We ran LAK on r2SCAN geometries on an O atom (bonded to 1 In, 1 Ga and 1 Zn at 1.83 to 2.04 Å) in amorphous InGaZnO4 (cooled at 270 K/ps) (defect-free, quenched sample 5) (remark: such values missed their lab check; a learned potential made the glass) and found that its C_Q(¹⁷O) is 4.32 MHz.